Task: estimate the r²SCAN-L result for orthorhombic C12H4N4S3 in #33 (at 3 GPa).
Answer: computed electronic band gap 1.11 eV

Task: estimate the HSE06@PBE result for tetragonal Hf3ZrO8 in #115.
Answer: computed electronic band gap 6.39 eV